Computed values

PBEsol on HSE06 geometries run on Ge, V_Ge–P_Ge pair, at the measured lattice, charge -2, spin 1/2, about Cs symmetry, nucleus: Ge with 4 Ge at 2.45 to 2.46 Å, 4.32 Å from the atom with the most spin, mean of 2 alike (remark: probably depends on the cell's size; sensitive to the k-mesh) finished: net spin on the atom (in its Voronoi cell) = 0.015 electrons
DFT (PBEsol) run on α-cristobalite SiO2(101) slab bearing 4.9 single silanols (≡Si-OH) per square nanometer of surface, band of the Si-O stretch of OH bonded to Si (the lower in wavenumber of 2 such; one mode per cell) at the reacting site after the step O-SiMe3* + SiH(NMe2)3 → O-SiH(NMe2)2* + SiMe3(NMe2) (earlier: SiMe3(NMe2) binds at O-H and loses NMe2 as HNMe2), 1.6 nm² surface cell (remark: such values missed their lab check in r2SCAN+rVV10; the product may have lower forms) finished: harmonic wavenumber = 896 cm-1
RPBE run on Ti-doped Σ9 (114)[1-10] symmetric tilt grain boundary of fcc Ir, A = 1.25 nm² per solute (remark: the same calculation in r2SCAN missed its lab check) finished: segregation energy from a substitutional site in bulk Ir (negative if bound) (most stable site) = -0.42 eV
optB86b-vdW on r²SCAN geometries run on V2N [P-31m], Li_V defect, chemical-potential range limited by precipitation of the pure elements or by vacancies forming spontaneously, without other compounds as competing phases (remark: not checked against measurements) finished: solution energy (V-rich, Li from bulk Li) = 1.26 eV, solution energy (N-rich, Li from bulk Li) = -0.38 eV
RPBE//rev-vdW-DF2 run on the reaction Si2Cl6* → SiCl2SiCl3* + Cl* on Si-terminated NbSi2(10-12) precovered with 13.7 Si per nm², 1.53 nm² cell (remark: the layer has a lower arrangement that the search missed; the reactant is unbound in this method, so this means little) finished: activation barrier from the adsorbed reactant = 0.54 eV
r²SCAN+rVV10 run on isolated Pt atom on free-standing monolayer 1H-MoS2 with one Re-for-Mo substitution (remark: not checked against measurements; the top is a crossing of two electronic states; a lower state that displaces an atom of the sheet isn't counted) finished: barrier to pass through the sheet from its deepest site = 3.69 eV
r²SCAN+rVV10 on r²SCAN geometries run on isolated Ir atom dissolved interstitially in an amorphous Si-rich SiN:H dielectric (H atomic fraction 13%), ground-state site in each structural model, averaged over models (remark: not checked against measurements; the glass is a bond-switching model; an electronic state is unsure) finished: transition level above valence band (+1/0) = 0.70 eV, transition level above valence band (0/-1) = 1.05 eV
rev-vdW-DF2 run on adsorbate-free θ-phase TaN(0001) with Ta as the top layer, ordered monolayer of the amine C8H19N (R-NH2 → RNH2*, R = octyl), surface density 5.38 molecules per nm², 2 in each cell (remark: this kind of calculation missed its lab check) finished: monolayer thickness (from the uncoated surface's top atom to the molecules', not counting H) = 11.6 Å